First-principles data

crystal & symmetry & system & theory & result \\
\hline
Y$_{3}$PdNiCuSi$_{3}$ & P$\bar{6}$ & +2.4% (0001) biaxial strain & DFT-HSE06 & density of states within about 0.2 eV of the Fermi level 0.224 states/eV per atom; energy relative to the unstrained cell 10.23 meV/atom; mean in-plane stress, positive in tension 3.806 GPa \\
CoNiFe$_{6}$ & Cmmm & - & DFT-HSE06 & density of states within about 0.2 eV of the Fermi level 0.424 states/eV per atom; spin polarisation near the Fermi level -46.85 %; largest spin moment on one atom 3.111 μB \\
ZrAu$_{3}$ & Pmmn & - & DFT-r2SCAN & density of states within about 0.2 eV of the Fermi level 0.486 states/eV per atom \\
Zn2In2GaGe & P1 & - & HISS+SOC & density of states within about 0.2 eV of the Fermi level 0.290 states/eV per atom \\
Pd$_{3}$S & Cmcm & - & DFT-HSE06 & density of states within about 0.2 eV of the Fermi level 0.195 states/eV per atom \\
TiNb4 & C2/m & +1.6% uniaxial strain along [100] & DFT (LDA) & density of states within about 0.2 eV of the Fermi level 1.479 states/eV per atom \\
AgPSe$_{2}$ & R$\bar{3}$m & - & WC & density of states within about 0.2 eV of the Fermi level 0.200 states/eV per atom; mean Fermi velocity 4.896 10⁵ m/s \\
Bi$_{2}$FeScO$_{6}$ & P4/mmm & fixed Bi$_{2}$FeAlO$_{6}$ cell & DFT-PBEsol & density of states within about 0.2 eV of the Fermi level 0.375 states/eV per atom; spin polarisation near the Fermi level -72.60 %; largest spin moment on one atom 1.190 μB \\
Hf$_{2}$VTe$_{6}$ & C2/m & - & r2SCAN+D3(BJ)-ATM & density of states within about 0.2 eV of the Fermi level 0.339 states/eV per atom; spin polarisation near the Fermi level 45.31 %; largest spin moment on one atom 1.897 μB \\
USn & Pm$\bar{3}$m & - & PBEsol+SOC & density of states within about 0.2 eV of the Fermi level 2.960 states/eV per atom; largest spin moment on one atom 2.360 μB; largest orbital moment on one atom, in size 2.195 μB; energy relative to the P4/mmm structure 133.3 meV/atom \\
MgBiF$_{6}$ & C2/m & - & r2SCAN+D4 & density of states within about 0.2 eV of the Fermi level 0.529 states/eV per atom \\
YCuZnGe$_{2}$ & I4mm & - & DFT-PBEsol & density of states within about 0.2 eV of the Fermi level 0.280 states/eV per atom \\
AlB2 & P6/mmm & - & DFT (LDA) & density of states within about 0.2 eV of the Fermi level 0.121 states/eV per atom \\
ScIr2Al & Fm-3m & on the lattice of ScIr2Cd & DFT-HSE06 & density of states within about 0.2 eV of the Fermi level 0.057 states/eV per atom \\
Co$_{3}$B$_{2}$ & P4/mbm & under 6 GPa pressure & DFT-PBEsol & density of states within about 0.2 eV of the Fermi level 0.908 states/eV per atom; spin polarisation near the Fermi level -13.66 %; largest spin moment on one atom 0.262 μB \\
VNb$_{2}$CN$_{2}$ & P$\bar{3}$m1 & fixed TaNb$_{2}$CN$_{2}$ cell & AM05 & density of states within about 0.2 eV of the Fermi level 0.678 states/eV per atom; spin polarisation near the Fermi level 31.64 %; largest spin moment on one atom 1.164 μB \\
Mn$_{5}$CoNi & R3m & ε$_{biax}$ = +2% in the (0001) plane, all other strains zero & DFT-r2SCAN & density of states within about 0.2 eV of the Fermi level 1.409 states/eV per atom; energy relative to the unstrained cell 17.66 meV/atom; mean in-plane stress, positive in tension 12.85 GPa \\
Si$_{5}$Ge$_{3}$C$_{2}$ & Cm & - & DFT (LDA) & density of states within about 0.2 eV of the Fermi level 0.067 states/eV per atom \\
Ag (metallic silver) & R$\bar{3}$m & - & DFT-PBEsol & density of states within about 0.2 eV of the Fermi level 0.271 states/eV per atom; mean Fermi velocity 13.35 10⁵ m/s \\
AgZnBi & C2/m & +2.4% (010) biaxial strain & DFT-r2SCAN & density of states within about 0.2 eV of the Fermi level 0.248 states/eV per atom; energy relative to the unstrained cell 5.562 meV/atom; mean in-plane stress, positive in tension 1.535 GPa \\
WMoIrRh & Pmmm & - & OFR2 & density of states within about 0.2 eV of the Fermi level 0.454 states/eV per atom; mean Fermi velocity 7.263 10⁵ m/s \\
MgCo$_{2}$Zn$_{3}$Si$_{2}$ & P3m1 & - & OFR2 & density of states within about 0.2 eV of the Fermi level 0.254 states/eV per atom \\
Os$_{4}$Au$_{5}$ & I4/mmm & - & TM & density of states within about 0.2 eV of the Fermi level 0.824 states/eV per atom \\
CoRu3Cu4 & P4mm & - & revTPSS & density of states within about 0.2 eV of the Fermi level 0.793 states/eV per atom \\